Calculated properties

At the r²SCAN level, the (100) surface of SrRuRhSi2 (space group I-4m2) (4.2 Å film) shows a computed band gap of 0.00 eV.

At the GGA-PBEsol level, Al$_2$C (space group P-3m1, no. 164) shows a computed band gap of 0.00 eV.